First-principles data

formula; space group; system; functional; remark; vacancy–solute binding energy, positive for attraction [eV]
cubic PtAl2; Fm-3m, #225; Pd diffusion by exchange with a vacancy, substitutional on the Al site, paired with V_Al; optB86b-vdW on r²SCAN geometries; not checked against measurements; 0.50
IrAl; Pm-3m; Sc migration by the vacancy mechanism, on Ir's site, paired with a vacancy of Ir; PBEsol on r²SCAN geometries; "not checked against measurements; may not be converged with the cell's size"; 0.30
MoP; P-6m2; La migration by the vacancy mechanism, on Mo's site, paired with a vacancy of Mo; RPBE on r²SCAN geometries; "not checked against measurements; a structure wasn't relaxed in its final electronic state"; 0.52
cubic RuAl; Pm-3m, #221; W diffusion by exchange with a vacancy, starting from W_Ru + V_Ru, lowest-energy pair with W moved to the Al site; PBEsol on r²SCAN geometries; "not checked against measurements; the host rearranges differently round the pair and the lone vacancy"; 0.76
cubic TaC; Fm-3m, #225; Ir diffusion by exchange with a vacancy, substitutional on the C site, paired with V_C; r2SCAN meta-GGA; not checked against measurements; 0.12
cubic OsAl; Pm-3m, #221; Zn diffusion by exchange with a vacancy, substitutional on the Al site, paired with V_Al; PBEsol on r²SCAN geometries; "not checked against measurements; in the lowest pair an atom of Os has filled the Al vacancy and left its own site empty"; 0.24
hexagonal Pd2Si; P-62m, #189; Na diffusion by exchange with a vacancy, substitutional on the Pd site, paired with V_Pd; RPBE on r²SCAN geometries; not checked against measurements; 0.04
tetragonal WSi2; I4/mmm, #139; Hf diffusion by exchange with a vacancy, substitutional on the W site, paired with V_W; RPBE on r²SCAN geometries; "not checked against measurements; may not be converged with the cell's size"; 0.07
AuAl2; Fm-3m; Ni migration by the vacancy mechanism, on Al's site, paired with a vacancy of Al; r2SCAN meta-GGA; not checked against measurements; 0.35
hexagonal MoC; P-6m2, #187; Rh diffusion by exchange with a vacancy, substitutional on the C site, paired with V_C; PBEsol on r²SCAN geometries; "not checked against measurements; the host rearranges differently round the pair and the lone vacancy"; 1.08
cubic NbC; Fm-3m, #225; Zn diffusion by exchange with a vacancy, substitutional on the Nb site, paired with V_Nb; PBEsol on r²SCAN geometries; "not checked against measurements; the ideal crystal is unstable in this method"; -0.07
cubic TiN; Fm-3m, #225; K diffusion by exchange with a vacancy, substitutional on the Ti site, paired with V_Ti; RPBE on r²SCAN geometries; not checked against measurements; 0.02
cubic HfN; Fm-3m, #225; Sb diffusion by exchange with a vacancy, substitutional on the Hf site, paired with V_Hf; PBEsol on r²SCAN geometries; not checked against measurements; 0.08
cubic Ta; Im-3m, #229; K diffusion by exchange with a vacancy, substitutional on the Ta site, paired with V_Ta; PBEsol on r²SCAN geometries; "not checked against measurements; may not be converged with the cell's size"; 1.70
tetragonal Ru2Al3; I4/mmm, #139; Cr diffusion by exchange with a vacancy, substitutional on the Al site, paired with V_Al; RPBE on r²SCAN geometries; not checked against measurements; 0.20
cubic TiC; Fm-3m, #225; Ga diffusion by exchange with a vacancy, substitutional on the C site, paired with V_C; optB86b-vdW on r²SCAN geometries; not checked against measurements; 0.08
cubic NiSi2; Fm-3m, #225; Ag diffusion by exchange with a vacancy, substitutional on the Si site, paired with V_Si; RPBE on r²SCAN geometries; not checked against measurements; -0.25
NbAl3; I4/mmm; Ag migration by the vacancy mechanism, on Al's site, paired with a vacancy of Al; r2SCAN meta-GGA; not checked against measurements; -0.16
orthorhombic TiSi2; Fddd, #70; Y diffusion by exchange with a vacancy, substitutional on the Ti site, paired with V_Ti, lattice parameters a < b < c; optB86b-vdW on r²SCAN geometries; not checked against measurements; 0.20
cubic Mo3Si; Pm-3n, #223; Be diffusion by exchange with a vacancy, substitutional on the Mo site, paired with V_Mo; optB86b-vdW on r²SCAN geometries; not checked against measurements; 0.04
hexagonal Ti2AlC; P6_3/mmc, #194; K diffusion by exchange with a vacancy, substitutional on the Al site, paired with V_Al; r2SCAN meta-GGA; "not checked against measurements; a structure wasn't relaxed in its final electronic state"; 0.36
cubic NiAl; Pm-3m, #221; Cr diffusion by exchange with a vacancy, substitutional on the Al site, paired with V_Al; r2SCAN meta-GGA; "not checked against measurements; in the lowest pair an atom of Ni has filled the Al vacancy and left its own site empty"; 0.06
Ni2Si; Pnma; Nb migration by the vacancy mechanism, on Ni's site, paired with a vacancy of Ni, axes b < a < c; PBEsol on r²SCAN geometries; not checked against measurements; 0.29
Ti5Si3; P63/mcm; La migration by the vacancy mechanism, on Ti's site, paired with a vacancy of Ti; RPBE on r²SCAN geometries; not checked against measurements; 0.42
RhAl; Pm-3m; Ga migration by the vacancy mechanism, on Al's site, paired with a vacancy of Al; optB86b-vdW on r²SCAN geometries; not checked against measurements; 0.11
ZrSi2; Cmcm; Mn migration by the vacancy mechanism, on Zr's site, paired with a vacancy of Zr, axes c < a < b; optB86b-vdW on r²SCAN geometries; not checked against measurements; 0.09
NbN; P-6m2; Be migration by the vacancy mechanism, on Nb's site, paired with a vacancy of Nb; r2SCAN meta-GGA; not checked against measurements; 1.39
MoSi2; I4/mmm; Rh migration by the vacancy mechanism, on Mo's site, paired with a vacancy of Mo; RPBE on r²SCAN geometries; "not checked against measurements; may not be converged with the cell's size"; 0.18
cubic ScAl; Pm-3m, #221; Pd diffusion by exchange with a vacancy, substitutional on the Al site, paired with V_Al; r2SCAN meta-GGA; not checked against measurements; 0.23
hexagonal NbB2; P6/mmm, #191; Al diffusion by exchange with a vacancy, substitutional on the Nb site, paired with V_Nb; optB86b-vdW on r²SCAN geometries; not checked against measurements; 0.05
Ta2AlC; P63/mmc; Mo migration by the vacancy mechanism, on Al's site, paired with a vacancy of Al; PBEsol on r²SCAN geometries; not checked against measurements; -0.03
TaSi2; P6222; Ga migration by the vacancy mechanism, on Si's site, paired with a vacancy of Si; optB86b-vdW on r²SCAN geometries; not checked against measurements; 0.00